Computed values

When Mg2HfGeO6 (space group R3) (ε_[0001] = +2.4%, uniaxial) is calculated with PET-MAD-S 1.6+D3(BJ) (machine-learned potential), the energy relative to the unstrained cell is 4.403 meV/atom and the uniaxial stress, positive in tension is 5.518 GPa.
When In2GaAl2Sb5 (space group I-4m2) is calculated with DFT-PBEsol, the volume is 31 Å³ per atom.
We ran DFT-PBEsol on In3Ga3P2As4 (space group P3m1) and found that its energy of formation is -0.2 eV per atom.
When IrCu4Al5 (space group C2/m) is calculated with DFT (LDA) (remark: doubtful: it includes the strain energy of another functional's geometry), the energy of formation is -0.4 eV per atom.